Calculated properties

PbZn2GeN4 (Pmn21), (120) surface / r2SCAN meta-GGA / surface energy: 1.33 J/m2
(-111) Ca7PbZn24O32 surface (P1) / r2SCAN meta-GGA / surface energy: 0.76 J/m2
Na3BiNi2O6 (C2/m), (010) surface / r2SCAN+U / surface energy: 1.09 J/m2
(10-13) WFe2 Laves phase surface / r2SCAN meta-GGA / surface energy: 2.91 J/m2
(001) Sc3In5 surface (Cmmm) / r2SCAN meta-GGA / surface energy: 1.01 J/m2
Ti2Zn2Al (Cmmm), (021) surface / r2SCAN meta-GGA / surface energy: 1.78 J/m2
YRu3Si2 (P6/mmm), (21-31) surface / r2SCAN meta-GGA / surface energy: 2.02 J/m2
(11-23) Ti8O13 surface (R-3) / r2SCAN+rVV10 / surface energy: 0.98 J/m2
(211) Ba3InN surface (P4/mbm) / r2SCAN meta-GGA / surface energy: 0.31 J/m2
CaBi2 (Cmcm), (130) surface / r2SCAN+rVV10 / surface energy: 0.57 J/m2
(001) KHo(CO3)2 surface (C2/c) / r2SCAN meta-GGA / surface energy: 0.43 J/m2
(100) In2ZrSe3 surface (P21/m) / r2SCAN+rVV10 / surface energy: 0.25 J/m2
(001) InSbS4 surface (P2/m) / r2SCAN+rVV10 / surface energy: 0.15 J/m2
Tl2SeO4 (Pnma), (001) surface / r2SCAN+rVV10 / surface energy: 0.25 J/m2
TaB (Cmcm), (150) surface / r2SCAN+rVV10 / surface energy: 4.04 J/m2
(10-11) PdTi15S32 surface (R3m) / r2SCAN meta-GGA (remark: may be polar) / surface energy: 0.45 J/m2
(111) BaAu2Bi2 surface (P21/m) / r2SCAN meta-GGA / surface energy: 0.45 J/m2
(311) Sc2OsZn surface (Fm-3m) / r2SCAN meta-GGA / surface energy: 1.80 J/m2
(110) Ba2GeAs2 surface (P21/c) / r2SCAN meta-GGA / surface energy: 0.52 J/m2
Ga3AlN4 (Pm), (010) surface / r2SCAN meta-GGA / surface energy: 2.15 J/m2
PbSnTe2 (P4/mmm), (001) surface / r2SCAN+rVV10 / surface energy: 0.34 J/m2
(10-11) Tb2Au2Zn15 surface (R-3m) / r2SCAN meta-GGA / surface energy: 1.26 J/m2
(0001) Fe2Co3Ge surface (P-3m1) / r2SCAN meta-GGA / surface energy: 2.18 J/m2
(211) Co7Si16Sb surface (Fm-3m), spin-paired calculation / r2SCAN meta-GGA / surface energy: 1.41 J/m2